Computed values

Bi₄Po₃S₃ (R3m, no. 160); r²SCAN+rVV10; mean Bader basin volume (Bi) 25.6 Å³; mean Bader basin volume (Po) 41.1 Å³; mean Bader basin volume (S) 28.2 Å³
FeScO₃ (Pnma, no. 62); r²SCAN+U; mean Bader basin volume (Fe) 7.3 Å³; mean Bader basin volume (Sc) 8.5 Å³; mean Bader basin volume (O) 11.9 Å³
Cs₂NaSbBr₆ (Fm3̄m, no. 225); r²SCAN+rVV10; mean Bader basin volume (Cs) 41.2 Å³; mean Bader basin volume (Na) 8.9 Å³; mean Bader basin volume (Sb) 19.5 Å³; mean Bader basin volume (Br) 40.7 Å³
La₄SnS₃ (I4/mmm, no. 139); r²SCAN+rVV10; mean Bader basin volume (La) 23.5 Å³; mean Bader basin volume (Sn) 39.6 Å³; mean Bader basin volume (S) 30.0 Å³
Y₃Au₄ (R3̄, no. 148); DFT (r2SCAN); mean Bader basin volume (Y) 15.1 Å³; mean Bader basin volume (Au) 27.8 Å³
C₁₂H₉ClN₄OS (P1̄, no. 2); r²SCAN+rVV10; mean Bader basin volume (C) 9.2 Å³; mean Bader basin volume (H) 5.3 Å³; mean Bader basin volume (O) 16.8 Å³; mean Bader basin volume (N) 14.1 Å³; mean Bader basin volume (S) 30.2 Å³; mean Bader basin volume (Cl) 30.4 Å³
ZrNbCo (Fmmm, no. 69); DFT (r2SCAN); mean Bader basin volume (Zr) 15.5 Å³; mean Bader basin volume (Nb) 18.1 Å³; mean Bader basin volume (Co) 16.2 Å³
CsAg(NO3)2 (C2/m); DFT (r2SCAN); mean Bader basin volume (Cs) 36.5 Å³; mean Bader basin volume (Ag) 20.8 Å³; mean Bader basin volume (N) 5.1 Å³; mean Bader basin volume (O) 14.9 Å³
ZrNbRh₆ (P6₃/mmc, no. 194); DFT (r2SCAN); mean Bader basin volume (Zr) 11.5 Å³; mean Bader basin volume (Nb) 12.3 Å³; mean Bader basin volume (Rh) 15.8 Å³
Tb3FeB7 (Cmcm); DFT (r2SCAN); mean Bader basin volume (Tb) 15.1 Å³; mean Bader basin volume (Fe) 10.3 Å³; mean Bader basin volume (B) 10.1 Å³
Y₂NiPd₃Ga₄ (P4̄m2, no. 115); DFT (r2SCAN); mean Bader basin volume (Y) 15.9 Å³; mean Bader basin volume (Ni) 15.8 Å³; mean Bader basin volume (Pd) 22.1 Å³; mean Bader basin volume (Ga) 16.1 Å³
ZrTi₂As (Cmcm, no. 63); DFT (r2SCAN); mean Bader basin volume (Zr) 18.1 Å³; mean Bader basin volume (Ti) 14.8 Å³; mean Bader basin volume (As) 23.6 Å³
C₁₄H₁₄ClNO₂S (P1̄, no. 2); r²SCAN+rVV10; mean Bader basin volume (C) 10.4 Å³; mean Bader basin volume (H) 6.2 Å³; mean Bader basin volume (O) 17.5 Å³; mean Bader basin volume (N) 13.4 Å³; mean Bader basin volume (S) 5.7 Å³; mean Bader basin volume (Cl) 30.2 Å³
TlVCl3 (P63/mmc); r²SCAN+U+rVV10; mean Bader basin volume (Tl) 30.7 Å³; mean Bader basin volume (V) 10.7 Å³; mean Bader basin volume (Cl) 26.8 Å³
CsRb2Ge2Cl7 (C2/m); r²SCAN+rVV10; mean Bader basin volume (Cs) 38.2 Å³; mean Bader basin volume (Rb) 29.6 Å³; mean Bader basin volume (Ge) 16.0 Å³; mean Bader basin volume (Cl) 33.0 Å³
Ta₄Nb₅V (P4/mmm, no. 123); DFT (r2SCAN); mean Bader basin volume (Ta) 18.8 Å³; mean Bader basin volume (Nb) 17.6 Å³; mean Bader basin volume (V) 14.1 Å³
La6Ge2Te3Se (C2/m); r²SCAN+rVV10; mean Bader basin volume (La) 24.3 Å³; mean Bader basin volume (Ge) 37.3 Å³; mean Bader basin volume (Te) 42.8 Å³; mean Bader basin volume (Se) 34.7 Å³
6H-Ba₃InRu₂O₉; DFT (r2SCAN); mean Bader basin volume (Ba) 22.2 Å³; mean Bader basin volume (In) 10.8 Å³; mean Bader basin volume (Ru) 9.9 Å³; mean Bader basin volume (O) 12.7 Å³
Ti₂TaSb (Ama2, no. 40); DFT (r2SCAN); mean Bader basin volume (Ti) 12.4 Å³; mean Bader basin volume (Ta) 20.8 Å³; mean Bader basin volume (Sb) 26.2 Å³
NbCo₂Ir (Cmcm, no. 63); DFT (r2SCAN); mean Bader basin volume (Nb) 12.0 Å³; mean Bader basin volume (Co) 11.4 Å³; mean Bader basin volume (Ir) 18.1 Å³
Pd₁₄PtTe (Amm2, no. 38); DFT (r2SCAN); mean Bader basin volume (Pd) 15.1 Å³; mean Bader basin volume (Pt) 17.1 Å³; mean Bader basin volume (Te) 17.1 Å³
Hf₃Mn₂Zn (P4/mmm, no. 123); DFT (r2SCAN); mean Bader basin volume (Hf) 16.5 Å³; mean Bader basin volume (Mn) 18.5 Å³; mean Bader basin volume (Zn) 19.3 Å³
Ni₅CuZn₆ (Cmmm, no. 65); DFT (r2SCAN); mean Bader basin volume (Ni) 12.2 Å³; mean Bader basin volume (Cu) 11.9 Å³; mean Bader basin volume (Zn) 11.3 Å³
Ti₈C₃N (P6₃mc, no. 186); DFT (r2SCAN); mean Bader basin volume (Ti) 12.8 Å³; mean Bader basin volume (C) 13.6 Å³; mean Bader basin volume (N) 12.6 Å³